DFT results

trigonal PtFeSrO6 (P312) was studied in r2SCAN meta-GGA, where its field gradient Vzz (Sr) equals -6.62 ×10²¹ V/m², its field gradient's asymmetry (Sr) equals 0.11, its quadrupole coupling size (Sr) equals 48.8 MHz, its highest NQR line (Sr) equals 8.13 MHz, its field gradient Vzz (Fe) equals 2.25 ×10²¹ V/m² and its field gradient's asymmetry (Fe) equals 0.35.

Sc2TaCo3 (Cmmm) was studied in r2SCAN meta-GGA (remark: metallic, and in good metals electrons carry most of the heat), where its bulk over shear modulus equals 1.67, its longitudinal sound speed equals 5.47 km/s, its transverse sound speed equals 3.16 km/s, its mean sound speed equals 3.50 km/s, its Debye temperature equals 422 K and its minimum lattice thermal conductivity equals 1.1 W/(m K).